DFT results

Ti₆ZnGa (Pm3̄, no. 200) was studied in PBEsol, where its calculated band gap equals 0.00 eV.
Hf₂V₂N₃ (Imm2, no. 44) was studied in HSE12, where its calculated band gap equals 0.00 eV.
ordered Sc₀.₂₅Ga₀.₅Al₀.₂₅N (Cmmm, no. 65) (+3% isotropic strain within the (010) plane) was studied in TPSS, where its calculated band gap equals 0.43 eV.
Ba₂N₂Te (C2/m, no. 12) was studied in HISS (remark: doubtful), where its calculated band gap equals 0.24 eV.